Calculated properties

trigonal SrTaAsO6 (space group P312), p-type carriers
functional: r2SCAN + SOC
remark: The holes are so heavy that they may hop rather than move in bands, which the calculation assumes
thermoelectric power (TEP) at 900 K with doping of 1e+18 per cubic centimetre: 885 uV/K
thermoelectric power (TEP) at 900 K with doping of 1e+19 per cubic centimetre: 687 uV/K
thermoelectric power (TEP) at 900 K with doping of 1e+20 per cubic centimetre: 488 uV/K
thermoelectric power (TEP) at 900 K with doping of 1e+21 per cubic centimetre: 290 uV/K

rhombohedral BaSb2B2O7 (space group R32)
functional: r2SCAN
electron–LO-phonon coupling constant α_e: 3.77
polaronic binding energy of a conduction electron: 155 meV
hole polaron coupling constant (Froehlich alpha): 4.01
binding energy of the hole polaron: 174 meV
polaron-renormalized hole effective mass: 3.0 m_e
averaged LO-phonon energy E_LO: 41 meV